First-principles data

Crystal & Symmetry & Functional & Result \\
\hline
Mo₄SSe₂Te₅ & P3m1, No. 156 & r²SCAN+rVV10 & a-axis lattice constant 3.431 Å; c lattice constant 27.39 Å \\
HgZnSe₂ & I4̄2d, No. 122 & PET-OMat-S (machine-learned potential) & E_f -0.44 eV atom⁻¹ \\